Computed values

optPBE-vdW gives Au₂Zn₂In in No. 127 a density of states N(E) averaged over approximately EF ± 0.4 eV of 0.310 states/eV per atom. PBEsol gives a (010)-oriented surface of Sc₃TeSe in No. 11 (film thickness 3.9 Å) a vacuum work function of 3.23 eV. r2SCAN gives a (010)-oriented surface of CdHg₂Te₃ in No. 9 (film thickness 13.8 Å) a surface formation energy of 0.20 J/m2. BLYP gives Rb4O8ICl3 in Imm2 a theoretical band gap of 1.66 eV. r2SCAN+SOC gives a thallium substitutional on indium (TlIn) in NbIn in No. 139 (1/12 substitution) (remark: doubtful: the cells may differ in a second way, such as a distortion that only some of them made, so their differences needn't come from the stated change) a density of states N(E) averaged over approximately EF ± 0.4 eV of 0.578 states/eV per atom. r2SCAN gives a (112̄0)-oriented surface of Li₂BaCaP₂ in No. 164 (film thickness 4.4 Å) an ionization potential (IP) of 3.06 eV. r2SCAN predicts that LiBaAlF₆ in No. 149 has an a-axis length of 5.120 Å, a unit cell dimension c of 5.497 Å, a crystallographic density Dx of 3.795 g cm⁻³, an average nearest-neighbor distance of 1.923 Å and a minimum distance between any two atoms of 1.814 Å. TM gives a neutral aluminum self-interstitial (Alᵢ) in LaAg₂Al₃ in No. 191 (36-atom supercell, elemental reference states) (remark: doubtful: it includes the strain energy of another functional's geometry) an E_form of 1.68 eV. PBEsol gives a sheet of W2Se3Te (remark: doubtful) a vacuum work function of 4.95 eV. r2SCAN gives a neutral vacancy on the lanthanum sublattice (VLa) in a sheet of LaTe₂S (simulation box of 32 atoms) a density of states N(E) averaged over approximately EF ± 0.4 eV of 0.319 states/eV per atom. LDA+U gives a (001)-oriented slab of Cu₃V₂O₈ (approximately 12 Å thick) (remark: doubtful) a magnetization M of 0.15 μB per atom. PBEsol gives Fe5Si3 in P63/mcm (remark: doubtful) a M_tot per cell of 28.39 μ_B. PBEsol predicts that a (100)-oriented surface of YTi₂Ga₂ in No. 139 (film thickness 8.0 Å) has a magnetization M of 0.43 μB per atom. HSE06 predicts that an arsenic substitutional on oxygen (AsO) (site 2 of 2) in Nb₄O₅ in No. 137 (1/20 substitution) has a density of states N(E) averaged over approximately EF ± 0.4 eV of 0.172 states/eV per atom. M06-SX predicts that Cs₄RhO₄ in No. 12 has a magnetization M of 0.33 μB per atom. r2SCAN+rVV10 predicts that a free-standing 2D crystal of PtSe₂Br₂ in No. 12 (1-layer slab) has a cleavage energy of 0.31 J/m2. HSE06 predicts that a (110)-oriented slab of MgC₂ (approx. thickness 14 Å, Si instead of the outermost C) has a conduction band minimum below the vacuum level of 3.54 eV. PBEsol+DMFT predicts that a nitrogen substitutional on oxygen (NO) (next to 2 Ti and 1 W) in WTiO₄ in No. 119 (doped with 5% nitrogen) has a largest lasting magnetic moment of any d shell in the paramagnetic regime of 0.041 μ_B and a maximum equal-time d-shell moment of 1.268 μ_B. r2SCAN+D3(BJ) predicts that a neutral vacancy on the sulfur sublattice (VS) (site 2 of 4) in a sheet of Hf₃PtS₈ (simulation box of 36 atoms) has an ionization potential (IP) of 6.00 eV. r2SCAN gives the (010) surface of Pt6AuCu5 in Immm (10.9 Å film) a density of states N(E) averaged over approximately EF ± 0.2 eV of 0.913 states/eV per atom. HSE06 gives Hf2O in Pnnm a theoretical band gap of 0.00 eV. r2SCAN predicts that SnGe₆Si in No. 8 has a density of states N(E) averaged over approximately EF ± 0.4 eV of 0.043 states/eV per atom. PBEsol gives a neutral vacancy on the silicon sublattice (VSi) (4-fold site) in YNi₃Si₃ in No. 139 (simulation box of 28 atoms) a density of states N(E) averaged over approximately EF ± 0.4 eV of 0.474 states/eV per atom. HSE06 predicts that a (112̄0)-oriented surface of SrAlSiH in No. 156 (film thickness 4.2 Å) has an ionization potential (IP) of 3.95 eV.